With PBEsol, we obtain for a neutral vacancy on the Pd sublattice in MnFePdNi (Cm, no. 8) (32 atoms/cell) (remark: doubtful) a net μ_spin per cell of 2.712 μ_B.
With AM05, we obtain for a S substitutional on Cl in Cs2AgAuCl2Br4 (I4/mmm, no. 139) (substituted fraction x = 1/8) a net μ_spin per cell of 1 μ_B and a maximum local spin moment of 0.848 μ_B.